First-principles data

scalar-relativistic CCSD(T) run on an isolated pair of neutral Ni and Y atoms, lowest electronic state found, head-on collision, by centre-of-mass energy (remark: not checked against measurements) finished: minimum internuclear distance at a collision energy of 1 eV = 1.649 angstrom, minimum internuclear distance at a collision energy of 3 eV = 1.573 angstrom, minimum internuclear distance at a collision energy of 10 eV = 1.425 angstrom, minimum internuclear distance at a collision energy of 300 eV = 0.799 angstrom, minimum internuclear distance at a collision energy of 1000 eV = 0.597 angstrom, minimum internuclear distance at a collision energy of 3000 eV = 0.4158 angstrom
scalar-relativistic r²SCAN run on two-atom system of uncharged Sc and Ir in free space, lowest electronic state found, head-on collision, by centre-of-mass energy (remark: not checked against measurements) finished: minimum internuclear distance at a collision energy of 300 eV = 0.845 angstrom, minimum internuclear distance at a collision energy of 1000 eV = 0.628 angstrom, minimum internuclear distance at a collision energy of 3000 eV = 0.4472 angstrom
scalar-relativistic MP2 run on two-atom system of uncharged Zn and Sr in free space, lowest electronic state found, head-on collision, by centre-of-mass energy (remark: not checked against measurements) finished: minimum internuclear distance at a collision energy of 1 eV = 2.641 angstrom, minimum internuclear distance at a collision energy of 3 eV = 2.224 angstrom, minimum internuclear distance at a collision energy of 100 eV = 1.057 angstrom, minimum internuclear distance at a collision energy of 300 eV = 0.817 angstrom, minimum internuclear distance at a collision energy of 1000 eV = 0.606 angstrom, minimum internuclear distance at a collision energy of 3000 eV = 0.4216 angstrom
scalar-relativistic Hartree-Fock run on an isolated pair of neutral N and In atoms, lowest electronic state found, head-on collision, by centre-of-mass energy (remark: not checked against measurements) finished: minimum internuclear distance at a collision energy of 1 eV = 1.822 angstrom, minimum internuclear distance at a collision energy of 3 eV = 1.657 angstrom, minimum internuclear distance at a collision energy of 10 eV = 1.410 angstrom, minimum internuclear distance at a collision energy of 30 eV = 1.148 angstrom, minimum internuclear distance at a collision energy of 100 eV = 0.872 angstrom, minimum internuclear distance at a collision energy of 300 eV = 0.652 angstrom
scalar-relativistic MP2 run on two-atom system of uncharged Br and Sn in free space, lowest electronic state found, head-on collision, by centre-of-mass energy (remark: not checked against measurements) finished: minimum internuclear distance at a collision energy of 1 eV = 1.918 angstrom, minimum internuclear distance at a collision energy of 3 eV = 1.843 angstrom, minimum internuclear distance at a collision energy of 10 eV = 1.679 angstrom, minimum internuclear distance at a collision energy of 30 eV = 1.455 angstrom, minimum internuclear distance at a collision energy of 100 eV = 1.166 angstrom, minimum internuclear distance at a collision energy of 300 eV = 0.918 angstrom
scalar-relativistic LDA run on two-atom system of uncharged Mo and W in free space, lowest electronic state found, head-on collision, by centre-of-mass energy (remark: not checked against measurements; lacks spin-orbit coupling, which matters here) finished: minimum internuclear distance at a collision energy of 1 eV = 1.577 angstrom, minimum internuclear distance at a collision energy of 3 eV = 1.546 angstrom, minimum internuclear distance at a collision energy of 10 eV = 1.467 angstrom, minimum internuclear distance at a collision energy of 30 eV = 1.337 angstrom, minimum internuclear distance at a collision energy of 100 eV = 1.138 angstrom
scalar-relativistic LDA run on two-atom system of uncharged Rb and Xe in free space, lowest electronic state found, head-on collision, by centre-of-mass energy (remark: not checked against measurements) finished: minimum internuclear distance at a collision energy of 1000 eV = 0.700 angstrom, minimum internuclear distance at a collision energy of 3000 eV = 0.4912 angstrom
scalar-relativistic PBE0 run on two-atom system of uncharged V and Hg in free space, lowest electronic state found, head-on collision, by centre-of-mass energy (remark: not checked against measurements) finished: minimum internuclear distance at a collision energy of 1000 eV = 0.648 angstrom, minimum internuclear distance at a collision energy of 3000 eV = 0.4637 angstrom
scalar-relativistic Hartree-Fock run on two-atom system of uncharged B and Os in free space, lowest electronic state found, head-on collision, by centre-of-mass energy (remark: not checked against measurements) finished: minimum internuclear distance at a collision energy of 1000 eV = 0.419 angstrom, minimum internuclear distance at a collision energy of 3000 eV = 0.2738 angstrom
scalar-relativistic r²SCAN run on two-atom system of uncharged K and Ta in free space, lowest electronic state found, head-on collision, by centre-of-mass energy (remark: not checked against measurements) finished: minimum internuclear distance at a collision energy of 300 eV = 0.838 angstrom, minimum internuclear distance at a collision energy of 1000 eV = 0.602 angstrom, minimum internuclear distance at a collision energy of 3000 eV = 0.4279 angstrom
scalar-relativistic MP2 run on an isolated pair of neutral Ni and Re atoms, lowest electronic state found, head-on collision, by centre-of-mass energy (remark: not checked against measurements; lacks spin-orbit coupling, which matters here) finished: minimum internuclear distance at a collision energy of 30 eV = 1.291 angstrom
scalar-relativistic Hartree-Fock run on two-atom system of uncharged Se and W in free space, lowest electronic state found, head-on collision, by centre-of-mass energy (remark: not checked against measurements) finished: minimum internuclear distance at a collision energy of 1000 eV = 0.674 angstrom, minimum internuclear distance at a collision energy of 3000 eV = 0.4989 angstrom
scalar-relativistic CCSD(T) run on two-atom system of uncharged Cl and Cd in free space, lowest electronic state found, head-on collision, by centre-of-mass energy (remark: not checked against measurements) finished: minimum internuclear distance at a collision energy of 1000 eV = 0.573 angstrom, minimum internuclear distance at a collision energy of 3000 eV = 0.3887 angstrom
scalar-relativistic ωB97M-V run on an isolated pair of neutral K and Tc atoms, lowest electronic state found, head-on collision, by centre-of-mass energy (remark: not checked against measurements) finished: minimum internuclear distance at a collision energy of 1 eV = 2.159 angstrom, minimum internuclear distance at a collision energy of 3 eV = 1.866 angstrom, minimum internuclear distance at a collision energy of 10 eV = 1.587 angstrom, minimum internuclear distance at a collision energy of 30 eV = 1.332 angstrom, minimum internuclear distance at a collision energy of 100 eV = 1.039 angstrom, minimum internuclear distance at a collision energy of 300 eV = 0.806 angstrom
scalar-relativistic ωB97M-V run on an isolated pair of neutral Ne and Au atoms, lowest electronic state found, head-on collision, by centre-of-mass energy (remark: not checked against measurements) finished: minimum internuclear distance at a collision energy of 1000 eV = 0.529 angstrom, minimum internuclear distance at a collision energy of 3000 eV = 0.3612 angstrom
scalar-relativistic CCSD(T) run on an isolated pair of neutral Mg and Nb atoms, lowest electronic state found, head-on collision, by centre-of-mass energy (remark: not checked against measurements) finished: minimum internuclear distance at a collision energy of 3000 eV = 0.3276 angstrom